Computed values

With r2SCAN, we obtain for BaGeTeO6 (P-6c2) an ε(0) of 9.